Calculated properties

Formula; Space group; System; Theory; Remark; Result
adsorbate-free cubic-phase TaN(100) with structural distortion; -; "N atom (bonded to 2 C and Zr, and to Ta of the surface; N-C 1.47 to 1.48 Å, N-Zr 2.18 Å, N-surface Ta 2.34 Å) of intact adsorbed Zr(NEtMe)4, coverage 0.65 per nm²"; r2SCAN ΔSCF on r2SCAN+rVV10 geometries; "not checked against measurements; the thin slab distorts; the surface is metastable, as it has a lower form; the slab is probably too thin, so it may be 0.4 eV off; the hole is probably overscreened in this small cell"; "core-level N 1s binding-energy shift (relative to N bonded to 2 C and Zr in gaseous Zr(NEtMe)4, after adding the adsorbate-free surface's work function) 0.18 eV; final-state (screening) part of the N 1s shift (relative to N bonded to 2 C and Zr in gaseous Zr(NEtMe)4, after adding the adsorbate-free surface's work function) -1.87 eV"
bare (110)-oriented tungsten surface; -; N atom (bonded to 2 C and Si, and to W of the surface) of intact adsorbed SiMe3(NEt2), coverage 0.88 per nm²; r2SCAN ΔSCF on r2SCAN+rVV10 geometries; not checked against measurements; "core-level N 1s binding-energy shift (relative to N bonded to 2 C and Si in gaseous SiMe3(NEt2), after adding the adsorbate-free surface's work function) 0.84 eV; initial-state part of the N 1s shift (relative to N bonded to 2 C and Si in gaseous SiMe3(NEt2), after adding the adsorbate-free surface's work function) 3.23 eV; final-state (screening) part of the N 1s shift (relative to N bonded to 2 C and Si in gaseous SiMe3(NEt2), after adding the adsorbate-free surface's work function) -2.39 eV"
nitrided SiO2/Si0.75Ge0.25(110) (strained to Si); -; "N atom (bonded to 3 Si at 1.72 to 1.75 Å; 0.0 Å from the defect's centre; 0.2 Å into the Si0.75Ge0.25 from the interface) at an N dangling bond (backed by two Si) (charge 0; spin moment 1 μB; 0.2 Å into the Si0.75Ge0.25 from the interface) in a stack"; HSE06 ΔSCF; "atoms' shifts narrowly missed their lab check; one small model of the interface; the mean of any spin-split line; the defect has rebonded away from its first site"; N 1s CLS vs. the same atom with the defect absent 0.08 eV
hydroxylated m-HfO2(001) slab with 7.6 bridge-bonded OH per nm² of surface; -; "N atom (in C8H25N4Sn; bonded to 2 C and Sn, and to Hf of the surface) of reacted Sn(NMe2)4 (turned into C8H25N4Sn (with H from the slab, on Hf and O)), coverage 0.95 per nm²"; HSE06 ΔSCF on r2SCAN+rVV10 geometries; "not checked against measurements; other products may be lower"; ΔBE(N 1s) relative to N bound to 2 C and Sn in TDMASn vapor -0.05 eV
AlN(10-10), with one NH2 on each top Al and one H on each top N; -; "N atom (in C3H10AlN2O; bonded to 2 H and N; accepting 2 H bonds from N) of the adsorbed product of the step N-AlMe(OiPr)* + N2H4 → N-Al(OiPr)(NHNH2)* + CH4 (earlier: AlMe2(OiPr) monomer binds at N-H and loses Me as CH4), coverage 1.08 per nm²"; PBEsol ΔSCF on r2SCAN+rVV10 geometries; "not checked against measurements; the product may have lower forms"; BE(N 1s) − BE(N 1s, N bonded to 2 H and N in N2H4 gas) -1.60 eV
HfZrO4; Pc, monoclinic; N_O-Sr_Hf pair, polar orthorhombic phase, Hf and Zr in alternate (001) planes, charge +1, on the O site with 2 Hf at 2.04 to 2.13 Å and 1 Zr at 2.17 Å, atom: N with 2 O at 1.46 to 1.47 Å, 1 Zr at 2.20 Å, 1 Sr at 2.41 Å and 1 Hf at 2.54 Å, part of the defect; r2SCAN ΔSCF; such values missed their lab check; "N 1s binding energy minus that of nitrogen substituting for oxygen in charge state -1 5.75 eV; initial-state component of the N 1s XPS chemical shift, referenced to nitrogen substituting for oxygen in the -1 charge state 5.12 eV; final-state contribution to the N 1s core-level shift relative to N on the O site in charge state -1 0.63 eV"
wurtzite GaN; -; Cd_Ga-Ge_Ga pair, charge 0, atom: N with 1 Ge at 1.83 Å, 2 Ga at 1.93 to 1.94 Å and 1 Cd at 2.22 Å, 1.8 Å from the defect; HSE06 ΔSCF on r2SCAN geometries; such values missed their lab check; N 1s binding energy shift with respect to the pristine bulk 0.01 eV
bare GaAs(110) surface; -; N atom (bonded to 2 C and Si) of intact adsorbed SiMe2(NMe2)2, coverage 0.74 per nm²; PBEsol ΔSCF on r2SCAN+rVV10 geometries; not checked against measurements; N 1s CLS (ref.: N bonded to 2 C and 1 Si in BDMADMS gas) 0.12 eV
β-Si3N4(10-10) with 4.5 NH2 and 4.5 NH per nm²; -; "N atom (bonded to 2 C and Hf; one of 4 alike) of intact adsorbed Hf(NMe2)4, coverage 0.76 per nm²"; PBEsol ΔSCF on r2SCAN+rVV10 geometries; not checked against measurements; N 1s core-level shift with respect to N bound to 2 C and Hf in gas-phase Hf(NMe2)4 -2.08 eV
hexagonal BN; -; Al_B-C_B pair, at the measured lattice, charge +1, atom: N with 1 C at 1.33 Å, 1 B at 1.46 Å and 1 Al at 1.80 Å, 1.3 Å from the defect; r2SCAN ΔSCF; such values missed their lab check; "N 1s binding energy shift with respect to the pristine bulk 1.39 eV; initial-state component of the nitrogen 1s XPS chemical shift, referenced to the defect-free host 1.51 eV; final-state contribution to the N 1s core-level shift relative to the perfect crystal -0.12 eV"
Ru(0001) with 1 ML of H in fcc sites; -; N atom (bonded to 2 C and Si) of intact adsorbed SiH3(NEt2), coverage 0.99 per nm²; PBEsol ΔSCF on r2SCAN+rVV10 geometries; not checked against measurements; core-level N 1s binding-energy shift (relative to N bonded to 2 C and Si in gaseous SiH3(NEt2), after adding the adsorbate-free surface's work function) -0.76 eV
am-InGaZnO4 with a surface OH concentration of 6.9 per nm²; -; "N atom (in C10H31N5Ta; bonded to H, 2 C and Ta; donating an H bond to O) of reacted Ta(NMe2)5 (turned into C10H31N5Ta (with H from the slab, on Ga and O)), coverage 0.86 per nm²"; PBEsol ΔSCF on r2SCAN+rVV10 geometries; "not checked against measurements; one small patch, and a learned potential made the glass; the surface is metastable, as it has a lower form; other products may be lower"; N 1s binding energy shift with respect to N bonded to 2 C and Ta in gaseous pentakis(dimethylamido)tantalum, average of 5 such atoms 0.85 eV
C-type Y2O3; -; Ge_Y-N_O pair, charge 0, on the Y site with 6 O at 2.25 to 2.33 Å, atom: N with 1 Ge at 1.83 Å and 3 Y at 2.39 to 2.45 Å, part of the defect; PBEsol ΔSCF on r2SCAN geometries; such values missed their lab check; N 1s binding energy minus that of nitrogen substituting for oxygen in charge state -1 1.43 eV
bare (111)-oriented aluminum surface; -; N atom (bonded to 2 H and N, and to Al of the surface) of intact adsorbed N2H4, coverage 0.91 per nm²; PBEsol ΔSCF on r2SCAN+rVV10 geometries; not checked against measurements; N 1s binding energy shift with respect to N bound to 2 H and another N in gaseous N2H4 (adsorbate-free surface's work function added) -0.71 eV
hydroxylated m-ZrO2(001) slab with 7.5 bridge-bonded OH per nm² of surface; -; "N atom (in C8H24N4Ta; bonded to 2 C and Ta; one of 2 alike) of the adsorbed product of the step O-H* + Ta(NMe2)5 → O-Ta(NMe2)4* + HNMe2, coverage 0.93 per nm²"; HSE06 ΔSCF on r2SCAN+rVV10 geometries; "not checked against measurements; the product may have lower forms"; N 1s binding energy shift with respect to N bonded to 2 C and Ta in gaseous pentakis(dimethylamido)tantalum, average of 5 such atoms -0.12 eV
OH-terminated α-cristobalite SiO2(101) bearing 4.9 single Si–OH groups per square nanometer; -; "N atom (in C7H20HfN3; bonded to 2 C and Hf; one of 2 alike) of the adsorbed product of the step O-Hf(NEtMe)3* + MeNH2 → O-Hf(NHMe)(NEtMe)2* + HNEtMe (earlier: Hf(NEtMe)4 binds at O-H and loses NEtMe as HNEtMe), coverage 0.61 per nm²"; PBEsol ΔSCF on r2SCAN+rVV10 geometries; "not checked against measurements; the product may have lower forms"; nitrogen 1s core-level shift (CLS) from the N site with 2 C and one Hf as nearest neighbours in an isolated Hf(NEtMe)4 molecule 0.06 eV